compound	symmetry	system	method	result	measured
wilkmanite (Ni3Se4)	C2/m	-	r2SCAN	theoretical density 6.87 g/cm³; ΔE vs. competing phases 40 meV/atom; atomization energy per atom 3.77 eV/atom; electronic density of states at the Fermi level N(EF) 0.42 per eV per atom	density = 6.88 g/cm³ (wilkmanite)
GeH	P-3m1	-	HSE06	calculated smallest valence-to-conduction band separation at the same k-point 1.75 eV; calculated band gap including spin-orbit coupling 1.64 eV	-
TcCo	Pmma	-	r2SCAN	maximum on-site magnetic moment 1.32 μ_B; saturation magnetic polarisation Js 0.00 T; magnitude of the spin polarisation of the Fermi-level density of states 0.00 %; min(E_non-FM) − EFM -53.7 meV per magnetic atom	-
Bi2S3	P-3m1	-	r2SCAN+rVV10	magnetic moment 0.00 μB/atom	-
MnPdPt2O6	Cmmm	-	r2SCAN+U	modulus of elasticity in shear 72 GPa; Young's modulus (Y) 194 GPa	-
ZnInSbTe	Pca2_1	temperature: 600, bands: hse06, carriers: holes, doping: 19	AMSET without the carriers' screening of phonons (r2SCAN's bands fitted to HSE06's, with spin-orbit coupling)	μp at 600 K from AMSET 52 cm2/V·s; hole mobility μh at 600 K along the second-highest-mobility axis (AMSET) 48 cm2/V·s; relative contribution of polar optical phonons to hole scattering in the pure crystal at 600 K 94 %; 1/τ_POP (holes, pure crystal, 600 K) 63.7 per ps; AMSET-calculated mobility at 600 K for a hole concentration of 10¹⁹ cm⁻³ 39 cm2/V·s; AMSET-predicted p-type electrical conductivity at a carrier density of 10¹⁹ cm⁻³ and T = 600 K 63 S/cm	-
CuMg2ScTe4	I-42m	-	r2SCAN+rVV10	average volume per atom 31.7 A^3/atom	-
Mg2VO3	C2/m	-	r2SCAN+U	magnetic moment 0.00 μB/atom	-
V2Mo2O11	R-3m	-	r2SCAN+rVV10	modulus of elasticity in shear 32 GPa; Young's modulus (Y) 82 GPa	-
CrTc2C2	P63/mmc	-	PBEsol	theoretical density 9.11 g/cm³; ΔE vs. competing phases 31 meV/atom; electronic density of states at the Fermi level N(EF) 0.42 per eV per atom	-
Rb3In3BiSb2	P4/nmm	-	r2SCAN+rVV10	hyperbolic window width ΔE 0.68 eV; CIELAB chroma C*ab 10; color coordinate L* 73; colour coordinate a* -5; colour coordinate b* 9; lowest plasma energy Ep over electric-field directions 0.69 eV	-
(NH4)6Zn6RhF21	R-3	-	r2SCAN+rVV10	magnetic moment 0.00 μB/atom	-
alpha-bismuth sesquioxide(010)	P2_1/c	-	r2SCAN+rVV10	ionization energy 5.22 eV	-
double perovskite Sr2VMoO6	-	-	r2SCAN, from the optical spectrum	plasma frequency ωp of the free electrons 2.15 eV	-
TaV3O10	Pc	-	r2SCAN+U	modulus of elasticity in shear 69 GPa; Young's modulus (Y) 175 GPa	-
KHg2NbMo2Te2Se4	C2	-	r2SCAN+rVV10	formation energy -0.68 eV/atom	-